MS2 run on tetragonal TaHfGe (space group I4/mmm) (remark: doubtful: it includes the strain energy of another functional's geometry) finished: enthalpy of formation = -0.6 eV atom⁻¹